DFT results

Pb$_2$CaI$_6$ (P3m1, trigonal) ((0001) plane strained biaxially by -0.75%) was studied in PBE+D3(BJ), where its lattice constant a equals 4.474 Å, its lattice constant c equals 21.11 Å, its density equals 5.516 g/cm³, its mean distance to the nearest neighbour equals 3.194 Å, its shortest distance from I to its first shell of neighbours equals 3.127 Å and its longest distance from I to its first shell of neighbours equals 3.228 Å.

GeSi$_3$O$_8$ (P2/m, monoclinic) was studied in HSE06@PBE, where its theoretical band gap equals 5.90 eV.

Within PBE+D3(BJ), InGaSeTe (P$\bar{6}$m2, hexagonal) is found to have an elastic constant C33 of 37.54 GPa, an elastic constant C44 of 9.41 GPa and a Poisson's ratio (Hill average) of 0.257.

MnCoPdNi (Pmm2, orthorhombic) ((001) plane strained biaxially by +1.5%) was studied in MACE-MPA-0 (machine-learned potential), where its energy relative to the unstrained cell equals 5.897 meV/atom and its mean in-plane stress, positive in tension equals 4.800 GPa.

Within GGA-PBE, Zr$_2$CSi (R$\bar{3}$m, rhombohedral) is found to have a density of states within about 0.2 eV of the Fermi level of 0.341 states/eV per atom and a mean Fermi velocity of 5.773 10⁵ m/s.

Within RPBE, IrRhAl (P3m1, trigonal) is found to have a density of states within about 0.2 eV of the Fermi level of 0.853 states/eV per atom and a mean Fermi velocity of 3.436 10⁵ m/s.

Within Stillinger-Weber (force field), CdHgS$_2$ (P$\bar{4}$m2, tetragonal) (+1% uniaxial strain parallel to [110]) is found to have a volume of 25.1 Å³/atom.

AlBN2 (R3m) was studied in SCAN, where its mean electron mass equals 0.42 m_e.

InSn$_5$ (F222, orthorhombic) ((001) plane strained biaxially by +1%) was studied in PET-OMat-S (machine-learned potential), where its energy relative to the unstrained cell equals 1.205 meV/atom and its mean in-plane stress, positive in tension equals 0.674 GPa.

Within GGA-PBEsol, ZrVWC$_2$ (R3m, rhombohedral) is found to have a theoretical band gap of 0.00 eV.

TiMoN (Imma, orthorhombic) was studied in r²SCAN (remark: doubtful: the average over energy may be far from the value at the Fermi level itself, and can even change the other way), where its density of states within about 0.4 eV of the Fermi level equals 0.558 states/eV per atom.

KSn$_2$Br$_5$ (I4/mcm, tetragonal) was studied in GGA-PBE (remark: doubtful), where its mean electron mass equals 0.42 m_e.